First-principles data

crystal, space group, theory, average volume per atom [Å³/atom]
monoclinic In2Ga4Te5Se, Cm, rev-vdW-DF2, 31
rhombohedral NbSe2H, R3m, PET-MAD-S 1.6+D3(BJ) (machine-learned potential), 17